First-principles data

r²SCAN gives rock-salt YbAs a bare plasma frequency ω_pl of 3.39 eV, a Fermi-surface rms average of v_F of 1.99 ×10⁵ m/s and a figure of merit ρ_0λ of 11.7 ×10⁻¹⁶ Ω m². r2SCAN+rVV10 gives AgCd5Cl12 (space group C2/m) a net magnetic moment μ of 0.00 μB/atom. r²SCAN predicts that CaMg13 intermetallic (space group Fm-3c, #226) has an interband contribution to ε_2 at 0.5 eV of 188, an interband contribution to ε_2 at 0.75 eV of 145, an interband contribution to ε_2 at 1 eV of 76, an interband contribution to ε_2 at 1.25 eV of 59, an interband contribution to ε_2 at 1.5 eV of 35 and an interband contribution to ε_2 at 2 eV of 13. r2SCAN+rVV10 shifted to the HSE06 gap predicts that Cs6Ag2Br3Cl (space group C2/m) has a n_∞ of 1.86, an electronic dielectric constant of 3.45, a refractive index at 589 nm of 2.08, a double refraction at long wavelengths of 0.033, a birefringence at 589 nm of 0.154 and a lowest photon energy with direct absorption coefficient α_dir ≥ 1 μm⁻¹ of 2.60 eV.